Within RPBE at r²SCAN's lattice, a Zr dopant on an Al site complexed with a N interstitial (Zr_Al–N_i) in wurtzite aluminum nitride (Cs-symmetric defect, net charge -2) is found to have a mean distance from N to 3 Al neighbours (for the defect's N, 72-site cell, one k-point) of 1.985 Å.
Within transition-state theory on r²SCAN+rVV10, the reaction Si-Si + CH3OH → Si-OCH3 + H-Si of one molecule with one Si-Si bond in silicon (amorphous, hydrogenated, 10 at.% H, cell formula H12Si108) (selected typical bond: 2.36 Å, target Si coordination: 4 Si, leaving Si coordination: 4 Si, angles to the bond at the leaving atom: 88°, 102°, 111°) (remark: not checked against measurements; a learned potential made the glass; may be several orders of magnitude too high; the highest of 3 saddles; no tunnelling or back reaction) is found to have a log10 of the rate constant in s⁻¹ (once the molecule is beside the bond, 25 °C) of -36.5.
SiI2N(C(CH3)(NCH(CH3)2))(CH(CH3)2)(ads) on CoSi2(110) with Co/Si surface termination was studied in r²SCAN+rVV10//rev-vdW-DF2 (remark: the same calculation in rev-vdW-DF2 missed its lab check), where its formation energy (against CH4(g), NH3(g), SiH4(g), HI(g) and H2(g)) equals 3.35 eV.
Within ωB97M-V/SMD//B3LYP-D4 with no outer waters, aqueous [Ce(C3H2O4)3(H2O)2]³⁻ (distorted square antiprismatic, doublet, ligand bound by 6 carboxyl O; ligand, in any protonation state: malonate) is found to have an intrinsic atomic orbital charge on Ce of 1.34 e, a mean intrinsic atomic orbital charge per malonate ligand of -1.51 e, a mean intrinsic atomic orbital charge per water ligand of 0.10 e, an intrinsic atomic orbital charge on the most positive H of 0.422 e and a spin population on Ce of 1.01.